First-principles data

According to r²SCAN+rVV10, the (111) surface of Cu3SbSe4 (space group I-42m) has a specific surface energy of 0.5 J m-2.

According to DFT-r2SCAN, Ca₄PdO₆ (112̄0) (space group R3̄c, no. 167) has a specific surface energy of 1.0 J m-2.

According to DFT-r2SCAN, the (010) surface of GdGa (space group Cmcm) has a specific surface energy of 0.8 J m-2.

At the DFT-r2SCAN level, Co₂Si₃ (112̄3) (space group P6₃/mmc, no. 194) (spin-restricted) shows a specific surface energy of 1.9 J m-2.

According to DFT-r2SCAN, CaPr₂ (105) (space group I4/mmm, no. 139) has a specific surface energy of 0.8 J m-2.

According to DFT-r2SCAN, PmN (100) (space group Fm3̄m, no. 225) has a specific surface energy of 0.9 J m-2.

At the DFT-r2SCAN level, Zr₃GeSi (130) (space group Cmmm, no. 65) shows a specific surface energy of 2.2 J m-2.

At the DFT-r2SCAN level, SrGa₂B₂O₇ (111) (space group Cmcm, no. 63) shows a specific surface energy of 1.1 J m-2.

According to r²SCAN+rVV10, perovskite TmRhO₃ (201) has a specific surface energy of 2.3 J m-2.

At the DFT-r2SCAN level, La₄Cu (310) (space group I4/m, no. 87) shows a specific surface energy of 0.8 J m-2.

At the r²SCAN+rVV10 level, TlNb₆Te₃S₅ (0001) (space group P6̄, no. 174) shows a specific surface energy of 1.0 J m-2.

At the r²SCAN+rVV10 level, MnIr₂ (101) (space group I4/mmm, no. 139) shows a specific surface energy of 3.1 J m-2.